Calculated properties

KFeO3 in R3
functional: PBEsol
harmonic average of the effective mass of holes over crystal directions: 6.729 m0
Voigt–Reuss–Hill shear modulus: 38.58 GPa
isotropic Young's modulus in the Voigt–Reuss–Hill (VRH) scheme: 99.26 GPa
largest local spin magnetic moment μ_spin: 2.054 μ_B
Poisson's ratio (Hill): 0.286

SnCdNaKS4 in I-4
functional: r2SCAN
harmonic average of the effective mass of holes over crystal directions: 0.951 m0
ω_max(Γ) of the simulation cell: 356.3 cm⁻¹

Zn3HgSeTe3 in Amm2
functional: r2SCAN
harmonic average of the effective mass of holes over crystal directions: 0.171 m0

Au3K2RbCs3Cl3 in Cm
functional: r2SCAN
remark: doubtful
harmonic average of the effective mass of holes over crystal directions: 3.329 m0

CdSr2P2 in P3m1
functional: r2SCAN
remark: doubtful
harmonic average of the effective mass of holes over crystal directions: 0.585 m0

Al2InScN4 in P2/m
functional: TASK
remark: doubtful
harmonic average of the effective mass of holes over crystal directions: 0.585 m0

GaLaTeSe in Pmc21
functional: HISS
harmonic average of the effective mass of holes over crystal directions: 0.230 m0
Voigt–Reuss–Hill shear modulus: 39.86 GPa
isotropic Young's modulus in the Voigt–Reuss–Hill (VRH) scheme: 97.77 GPa
ω_max(Γ) of the simulation cell: 213.2 cm⁻¹
E_mix (ref. LaGaSe2 and LaGaTe2, both Pmc21): 0.962 meV/atom
Poisson's ratio (Hill): 0.227

GaInAg2SeTe3 in P1
functional: r2SCAN
harmonic average of the effective mass of holes over crystal directions: 0.182 m0
ω_max(Γ) of the simulation cell: 218.1 cm⁻¹
E_mix (ref. Ag2In2SeTe3 and Ag2Ga2SeTe3, both C2): 1.275 meV/atom

AgCaBaNaBr6 in R3
functional: PBEsol
remark: doubtful
harmonic average of the effective mass of holes over crystal directions: 2.505 m0

Al4Se3SH4 in P1
functional: r²SCAN+D3(BJ)
remark: doubtful
harmonic average of the effective mass of holes over crystal directions: 2.519 m0

AuLi2Cl in Fm-3m
functional: r2SCAN
harmonic average of the effective mass of holes over crystal directions: 0.292 m0

GaB2N2P in I-4m2
functional: LDA
harmonic average of the effective mass of holes over crystal directions: 0.331 m0

RbY2AgS4 in P-6m2
functional: BEEF-vdW
harmonic average of the effective mass of holes over crystal directions: 1.558 m0

Na2ThAs2 in P-3m1
functional: PBEsol
remark: doubtful
harmonic average of the effective mass of holes over crystal directions: 0.935 m0

Zr2SrBaO6 in I-42m
functional: LDA
remark: doubtful
harmonic average of the effective mass of holes over crystal directions: 2.121 m0

MgCsRbBr4 in I4mm
functional: BLYP
remark: doubtful
harmonic average of the effective mass of holes over crystal directions: 1.576 m0

PbGe3Si2N8 in R-3m
functional: PBEsol
harmonic average of the effective mass of holes over crystal directions: 0.719 m0
Voigt–Reuss–Hill shear modulus: 157.4 GPa
isotropic Young's modulus in the Voigt–Reuss–Hill (VRH) scheme: 383.8 GPa
C11: 460.3 GPa
C12: 126.9 GPa

Sn4S7Se in R3m
functional: PBEsol
remark: doubtful
harmonic average of the effective mass of holes over crystal directions: 0.983 m0

Pb3S2Se in P-3m1
functional: HSE06
remark: doubtful
harmonic average of the effective mass of holes over crystal directions: 0.141 m0

Al5InP6 in C222
functional: r2SCAN
harmonic average of the effective mass of holes over crystal directions: 0.428 m0

LaTeF in P4/nmm
functional: r2SCAN
harmonic average of the effective mass of holes over crystal directions: 0.422 m0
Voigt–Reuss–Hill shear modulus: 35.30 GPa
isotropic Young's modulus in the Voigt–Reuss–Hill (VRH) scheme: 90.92 GPa
C11: 114.8 GPa
C12: 55.88 GPa

MgSrO2 in P4/nmm
functional: LDA
remark: doubtful
harmonic average of the effective mass of holes over crystal directions: 1.435 m0

BeLi2GeSe4 in I-4
functional: TM
harmonic average of the effective mass of holes over crystal directions: 0.476 m0

ZnNa2O2 in I4/mmm
functional: EV93
remark: doubtful
harmonic average of the effective mass of holes over crystal directions: 2.180 m0

Sr3Li3P2Sb in P-62m
functional: mBEEF
harmonic average of the effective mass of holes over crystal directions: 0.335 m0

SnPb4S3Te2 in Imm2
functional: HSE06
harmonic average of the effective mass of holes over crystal directions: 0.139 m0

Pb2LaNbO6 in I4/m
functional: r2SCAN
harmonic average of the effective mass of holes over crystal directions: 0.672 m0

MgCd3SeS3 in R3m
functional: r2SCAN
harmonic average of the effective mass of holes over crystal directions: 0.453 m0
ω_max(Γ) of the simulation cell: 326.8 cm⁻¹
E_mix (ref. MgCd3S4 and MgCd3Se4, both P-43m): 4.629 meV/atom

Ag3TeF in R3
functional: r2SCAN
harmonic average of the effective mass of holes over crystal directions: 0.501 m0

YLa3Te4F4 in P2/m
functional: PBEsol
harmonic average of the effective mass of holes over crystal directions: 0.450 m0
Voigt–Reuss–Hill shear modulus: 12.76 GPa
isotropic Young's modulus in the Voigt–Reuss–Hill (VRH) scheme: 35.48 GPa
ω_max(Γ) of the simulation cell: 403.6 cm⁻¹
Poisson's ratio (Hill): 0.390
speed of sound (longitudinal, polycrystalline): 3.523 km/s

PGaO2S in P4mm
functional: r²SCAN+D3(BJ)
harmonic average of the effective mass of holes over crystal directions: 0.532 m0

ZrSc2CaO6 in R-3
functional: PBEsol
remark: doubtful
harmonic average of the effective mass of holes over crystal directions: 1.168 m0